DFT results

Compound & Case & Functional & Remark & Bader charge on the attacked Nb atom [e] & Partial charge (Bader) on the leaving O [e] & net Bader charge on the reacting molecule's F [e] & Bader charge on the transferred H atom [e] \\
\hline
glassy Nb2O5 & reaction Nb-O + HF → Nb-F + H-O of one molecule with one Nb-O bond, at the saddle point for breaking a typical 1.83 Å bond between the Nb under attack (5 O neighbors) and the leaving O (2 Nb neighbors, bond angle 136°) & r²SCAN+rVV10 & a learned potential made the glass; other bonds change too; the attacked bond doesn't fully break; a higher saddle may lie on the way & 2.85 & -1.21 & -0.72 & 0.65 \\